Simulation summary

According to DFT (r2SCAN), a Σ5 (001) coincidence-site-lattice twist boundary decorated with sulfur in body-centred cubic molybdenum (interstitial, 1.01 solute atoms per nm²) has a shortest S-Mo distance of 2.33 Å, a Bader charge of the S solute of -1.25 e and an expansion normal to the boundary, relative to the clean one of 0.12 Å.